{"formula": "Y2Rh5Ga2Bi", "sg": "P4/mbm", "xc": "r²SCAN", "density of states at the Fermi level [per eV per atom]": 0.24}
{"formula": "IrCu2Zn", "sg": "I-4m2", "xc": "r²SCAN", "density of states at the Fermi level [per eV per atom]": 0.46}
{"formula": "MnPtAu2", "sg": "I4/mmm", "xc": "r²SCAN", "density of states at the Fermi level [per eV per atom]": 0.35}
{"formula": "Sr2RhZn4Ga3", "sg": "P-4m2", "xc": "r²SCAN", "density of states at the Fermi level [per eV per atom]": 0.38}